Simulation summary

Within MGGAC, a sheet of Mo2SSe2Te (space group C2/m) (2 layers) is found to have a VBM depth below vacuum of 6.1 eV.
PtNi3Pd2Si4 (space group Amm2) was studied in PET-OMat-S (machine-learned potential), where its bulk elastic modulus equals 184 GPa.
Within DFT (r2SCAN), the (001) surface of CsI2Br (space group Pnma) (9.7 Å film) is found to have a surface energy γ of 0.1 J/m2.
Within N12-SX, InTa4 (space group I4/m) is found to have a calculated band gap of 0.0 eV.
A neutral Ti-on-W antisite in MoWTaTi (space group F-43m) (vs. pure elements, 32 atoms/cell) was studied in r2SCAN+SOC, where its energy of formation equals 0.0 eV.
P at the B position in Mg3BN3 (space group P4/mmm) (sublattice concentration 1/8) was studied in PET-OMat-S (machine-learned potential), where its substitutional energy equals 2.1 eV.
Within r2SCAN+D3(BJ)-ATM, Sn at the In position (site 2 of 2) in In2IrBa (space group R3m) (sublattice concentration 1/16) is found to have a substitutional energy of -0.4 eV.
Within AM05, HfZr3Ir4Ni4 (space group Cm) (remark: doubtful: it includes the strain energy of another functional's geometry) is found to have an energy relative to the composition-weighted average of HfIrNi and ZrIrNi in their Cmcm forms of 0.493 meV/atom.
Within PET-MAD-S 1.6+D3(BJ) (machine-learned potential), a sheet of Te2As2Se (space group R-3m) (thickness 1 layer) is found to have an energy of cleavage of 0.4 J/m2.
P substituting for Bi in Hf3Zr3ZnBi2 (space group P31m) (1 in 12) was studied in DFT (r2SCAN), where its density of states within about 0.4 eV of the Fermi energy equals 0.556 states/eV per atom.
The (11-20) facet of WSiC2 (space group R3m) (6.2 Å thick film) was studied in DFT-LDA (remark: doubtful: it includes the strain energy of another functional's geometry), where its surface energy γ equals 2.4 J/m2.
The (110) facet of PdFeZr2 (space group P4/mmm) (6.8 Å thick film) was studied in DFT (r2SCAN), where its electron work function equals 3.8 eV.
Within r2SCAN+SOC, the (10-10) facet of Pt5Mo (space group P-62m) (16.6 Å thick film) (remark: doubtful: it includes the strain energy of another functional's geometry) is found to have a surface energy γ of 2.1 J/m2.
The (110) facet of Al5AgCo4 (space group P4/mmm) (8.0 Å thick film) was studied in DFT-LDA, where its density of states within about 0.2 eV of the Fermi energy equals 0.627 states/eV per atom.
Within hybrid DFT (HSE06), the (110) facet of SnPdAg2F8 (space group P-1) (3.7 Å thick film) is found to have a calculated lowest direct band-gap energy E_dir of 3.296 eV.
Within AM05, the (101) facet of AlMn (space group I4_1/amd) (9.9 Å thick film) is found to have a density of states within about 0.2 eV of the Fermi energy of 0.778 states/eV per atom, a spin polarization P close to the Fermi level of -20.55 % and a largest local spin magnetic moment μ_spin of 3.637 μ_B.
Within r2SCAN+SOC, a neutral Ag monovacancy (site 2 of 3) in GaZn3Ag4Ba2 (space group P-4m2) (cell size N_atoms = 30) is found to have a density of states within about 0.4 eV of the Fermi energy of 0.513 states/eV per atom.
Within PBEsol+DMFT, CsCl-type AlNi is found to have a maximum dynamically screened moment of a d shell in the paramagnetic state of 0.037 μ_B and a maximum instantaneous local moment of a d shell of 0.930 μ_B.
Within DFT (r2SCAN), S at the O position (3-fold site) in AuPd2AgO4 (space group P2/m) (sublattice concentration 1/12) is found to have a substitutional energy of 0.6 eV.
Within r2SCAN+D3(BJ), TiHf2Te9 (space group P-1) is found to have a volume per atom of 28 A^3/atom.
The (100) facet of Sn2Zn2La3 (space group Immm) (8.9 Å thick film) was studied in DFT (r2SCAN), where its surface energy γ equals 1.1 J/m2.
The (100) surface of KFeAgF6 (space group C2) (8.8 Å film) was studied in hybrid DFT (HSE06), where its mean distance to the closest neighbouring atom equals 1.994 Å, its separation of the film's two opposite outermost atomic planes equals 7.814 Å and its min. internuclear distance equals 1.810 Å.
A sheet of SiBiTe3 was studied in DFT (PBEsol), where its conduction band minimum below the vacuum level equals 3.9 eV.
Within DFT (r2SCAN), a (101) film of BiLu2O2 (film thickness ~7 Å, plane indexed on the ordered lattice, Sc replacing the outermost Lu atoms) (remark: doubtful) is found to have an electron work function of 3.1 eV.
S at the Te position (site 2 of 2) in ScTe (space group P6_3/mmc) (6.25% S substitution) was studied in OFR2 (remark: doubtful: the average over energy may be far from the value at the Fermi level itself, and can even change the other way), where its density of states within about 0.4 eV of the Fermi energy equals 0.698 states/eV per atom.
Within hybrid DFT (HSE06), Cu at the Zn position (site 4 of 4) in Zn4Hg2STe5 (space group P1) (sublattice concentration 1/12) is found to have a calculated maximum gap around the Fermi energy of 1.016 eV and a calculated energy gap between occupied and unoccupied states of 0.000 eV.
AuRb3I2 (space group I4/mmm) was studied in DFT (PBEsol), where its Debye temperature ΘD from the average sound velocity equals 102.3 K.
Al3NiPt (space group P2_1/m) was studied in DFT (PBEsol), where its formation energy per atom equals -0.8 eV/atom.
The (110) facet of Al5Ni4Ru (space group P4/mmm) (4.1 Å thick film) was studied in hybrid DFT (HSE06), where its calculated band gap equals 0.0 eV.
Au substituting for In in Mg5Zn2In (space group Fmmm) (1 in 4) was studied in hybrid DFT (HSE06), where its density of states within about 0.4 eV of the Fermi energy equals 0.311 states/eV per atom.
The (100) facet of RuLaNAs (space group P4/nmm) (8.1 Å thick film) was studied in HSEsol, where its electron work function equals 3.2 eV.
Within HISS, the (001) facet of Ir6MnTi5 (space group P2/m) (19.8 Å thick film) (remark: not the ground state) is found to have a density of states within about 0.2 eV of the Fermi energy of 0.331 states/eV per atom, a spin polarization P close to the Fermi level of -18.17 % and a largest local spin magnetic moment μ_spin of 4.317 μ_B.